DFT results

When MgHfIr2 (space group P4/mmm) is calculated with r2SCAN, the spectral reflectance R(λ) at 450 nm is 48 %, the spectral reflectance R(λ) at 550 nm is 55 %, the spectral reflectance R(λ) at 633 nm is 56 % and the spectral reflectance R(λ) at 650 nm is 57 %.
When La2Mo2C3 (space group C2/m) is calculated with r2SCAN, the spectral reflectance R(λ) at 450 nm is 41 %, the spectral reflectance R(λ) at 550 nm is 45 %, the spectral reflectance R(λ) at 633 nm is 50 % and the spectral reflectance R(λ) at 650 nm is 51 %.
We ran r2SCAN on Ba3Ca4Au4 (space group Immm) and found that its spectral reflectance R(λ) at 450 nm is 58 %, its spectral reflectance R(λ) at 550 nm is 64 %, its spectral reflectance R(λ) at 633 nm is 68 % and its spectral reflectance R(λ) at 650 nm is 68 %.
When Zr3PN6 (space group Cmc21) is calculated with r2SCAN, the spectral reflectance R(λ) at 450 nm is 22 %, the spectral reflectance R(λ) at 550 nm is 20 %, the spectral reflectance R(λ) at 633 nm is 20 % and the spectral reflectance R(λ) at 650 nm is 20 %.
We ran r2SCAN on V3W3Si2 (space group R32) and found that its spectral reflectance R(λ) at 450 nm is 57 %, its spectral reflectance R(λ) at 550 nm is 59 %, its spectral reflectance R(λ) at 633 nm is 59 % and its spectral reflectance R(λ) at 650 nm is 59 %.
When BaCu3As2 (space group C2/m) is calculated with r2SCAN, the spectral reflectance R(λ) at 450 nm is 40 %, the spectral reflectance R(λ) at 550 nm is 39 %, the spectral reflectance R(λ) at 633 nm is 36 % and the spectral reflectance R(λ) at 650 nm is 35 %.
When inverse Heusler Mn2NiGa (space group F-43m) is calculated with r2SCAN, the spectral reflectance R(λ) at 450 nm is 45 %, the spectral reflectance R(λ) at 550 nm is 41 %, the spectral reflectance R(λ) at 633 nm is 44 % and the spectral reflectance R(λ) at 650 nm is 43 %.
We ran r2SCAN on WNiRhIr (space group I-4m2) and found that its spectral reflectance R(λ) at 450 nm is 61 %, its spectral reflectance R(λ) at 550 nm is 56 %, its spectral reflectance R(λ) at 633 nm is 58 % and its spectral reflectance R(λ) at 650 nm is 58 %.
When ZrCuSiP (space group P4/nmm) is calculated with r2SCAN, the spectral reflectance R(λ) at 450 nm is 45 %, the spectral reflectance R(λ) at 550 nm is 48 %, the spectral reflectance R(λ) at 633 nm is 49 % and the spectral reflectance R(λ) at 650 nm is 49 %.
When Zr4AgIn5 (space group P4/mmm) is calculated with r2SCAN, the spectral reflectance R(λ) at 450 nm is 50 %, the spectral reflectance R(λ) at 550 nm is 49 %, the spectral reflectance R(λ) at 633 nm is 51 % and the spectral reflectance R(λ) at 650 nm is 51 %.
When NiPdRhS4 (space group Imma) is calculated with r2SCAN, the spectral reflectance R(λ) at 450 nm is 47 %, the spectral reflectance R(λ) at 550 nm is 44 %, the spectral reflectance R(λ) at 633 nm is 46 % and the spectral reflectance R(λ) at 650 nm is 46 %.
We ran r2SCAN on CaAg4In6 (space group I-42m) and found that its spectral reflectance R(λ) at 450 nm is 72 %, its spectral reflectance R(λ) at 550 nm is 72 %, its spectral reflectance R(λ) at 633 nm is 74 % and its spectral reflectance R(λ) at 650 nm is 75 %.
When La5Pt3 (space group P63/mcm) is calculated with r2SCAN, the spectral reflectance R(λ) at 450 nm is 38 %, the spectral reflectance R(λ) at 550 nm is 64 %, the spectral reflectance R(λ) at 633 nm is 69 % and the spectral reflectance R(λ) at 650 nm is 70 %.
When TaSe2S (space group Cmcm) is calculated with r²SCAN+rVV10, the spectral reflectance R(λ) at 450 nm is 33 %, the spectral reflectance R(λ) at 550 nm is 29 %, the spectral reflectance R(λ) at 633 nm is 31 % and the spectral reflectance R(λ) at 650 nm is 32 %.
We ran r2SCAN on Nb4AuC2Se (space group P-6m2) and found that its spectral reflectance R(λ) at 450 nm is 50 %, its spectral reflectance R(λ) at 550 nm is 51 %, its spectral reflectance R(λ) at 633 nm is 53 % and its spectral reflectance R(λ) at 650 nm is 54 %.
We ran r²SCAN+rVV10 on La4BiSbTe2 (space group P2/m) and found that its spectral reflectance R(λ) at 450 nm is 34 %, its spectral reflectance R(λ) at 550 nm is 31 %, its spectral reflectance R(λ) at 633 nm is 29 % and its spectral reflectance R(λ) at 650 nm is 29 %.
We ran r2SCAN on LaRh2SbP (space group P4/nmm) and found that its spectral reflectance R(λ) at 450 nm is 44 %, its spectral reflectance R(λ) at 550 nm is 42 %, its spectral reflectance R(λ) at 633 nm is 50 % and its spectral reflectance R(λ) at 650 nm is 50 %.
We ran r2SCAN on Mg2Ni4Si3 (space group Cmce) and found that its spectral reflectance R(λ) at 450 nm is 48 %, its spectral reflectance R(λ) at 550 nm is 57 %, its spectral reflectance R(λ) at 633 nm is 59 % and its spectral reflectance R(λ) at 650 nm is 60 %.
When La2Cu2Si (space group Cmmm) is calculated with r2SCAN, the spectral reflectance R(λ) at 450 nm is 56 %, the spectral reflectance R(λ) at 550 nm is 55 %, the spectral reflectance R(λ) at 633 nm is 50 % and the spectral reflectance R(λ) at 650 nm is 50 %.
We ran r2SCAN on Zr8Pd3Au (space group P4/mmm) and found that its spectral reflectance R(λ) at 450 nm is 60 %, its spectral reflectance R(λ) at 550 nm is 60 %, its spectral reflectance R(λ) at 633 nm is 63 % and its spectral reflectance R(λ) at 650 nm is 64 %.
We ran r2SCAN on MgPdAgZn (space group F-43m) and found that its spectral reflectance R(λ) at 450 nm is 37 %, its spectral reflectance R(λ) at 550 nm is 90 %, its spectral reflectance R(λ) at 633 nm is 95 % and its spectral reflectance R(λ) at 650 nm is 95 %.
When SrAgAl3 (space group I4mm) is calculated with r2SCAN, the spectral reflectance R(λ) at 450 nm is 55 %, the spectral reflectance R(λ) at 550 nm is 58 %, the spectral reflectance R(λ) at 633 nm is 59 % and the spectral reflectance R(λ) at 650 nm is 58 %.
When LaAuZn4 (space group Cmcm) is calculated with r2SCAN, the spectral reflectance R(λ) at 450 nm is 60 %, the spectral reflectance R(λ) at 550 nm is 61 %, the spectral reflectance R(λ) at 633 nm is 69 % and the spectral reflectance R(λ) at 650 nm is 71 %.
We ran r2SCAN on Y2IrAg (space group P4/mmm) and found that its spectral reflectance R(λ) at 450 nm is 33 %, its spectral reflectance R(λ) at 550 nm is 41 %, its spectral reflectance R(λ) at 633 nm is 48 % and its spectral reflectance R(λ) at 650 nm is 51 %.
We ran r2SCAN on CaAg2TeS4 (space group Imma) and found that its spectral reflectance R(λ) at 450 nm is 55 %, its spectral reflectance R(λ) at 550 nm is 49 %, its spectral reflectance R(λ) at 633 nm is 42 % and its spectral reflectance R(λ) at 650 nm is 43 %.
When BaZn (space group Pm-3m) is calculated with r2SCAN, the spectral reflectance R(λ) at 450 nm is 69 %, the spectral reflectance R(λ) at 550 nm is 60 %, the spectral reflectance R(λ) at 633 nm is 52 % and the spectral reflectance R(λ) at 650 nm is 50 %.
When TiCuGaGe (space group P4/nmm) is calculated with r2SCAN, the spectral reflectance R(λ) at 450 nm is 52 %, the spectral reflectance R(λ) at 550 nm is 51 %, the spectral reflectance R(λ) at 633 nm is 49 % and the spectral reflectance R(λ) at 650 nm is 49 %.
We ran r2SCAN on RhIrGe2 (space group Pmn21) and found that its spectral reflectance R(λ) at 450 nm is 48 %, its spectral reflectance R(λ) at 550 nm is 46 %, its spectral reflectance R(λ) at 633 nm is 47 % and its spectral reflectance R(λ) at 650 nm is 46 %.
We ran r2SCAN on iridium monoboride (space group P-6m2) and found that its spectral reflectance R(λ) at 450 nm is 50 %, its spectral reflectance R(λ) at 550 nm is 53 %, its spectral reflectance R(λ) at 633 nm is 53 % and its spectral reflectance R(λ) at 650 nm is 52 %.
When PbIr2O6 (space group P-31m) is calculated with r2SCAN, the spectral reflectance R(λ) at 450 nm is 14 %, the spectral reflectance R(λ) at 550 nm is 16 %, the spectral reflectance R(λ) at 633 nm is 19 % and the spectral reflectance R(λ) at 650 nm is 21 %.
We ran r2SCAN on IrCu4Zn5 (space group P4/mmm) and found that its spectral reflectance R(λ) at 450 nm is 54 %, its spectral reflectance R(λ) at 550 nm is 61 %, its spectral reflectance R(λ) at 633 nm is 74 % and its spectral reflectance R(λ) at 650 nm is 76 %.
When Sc3AgC (space group I4/mcm) is calculated with r2SCAN, the spectral reflectance R(λ) at 450 nm is 51 %, the spectral reflectance R(λ) at 550 nm is 49 %, the spectral reflectance R(λ) at 633 nm is 42 % and the spectral reflectance R(λ) at 650 nm is 40 %.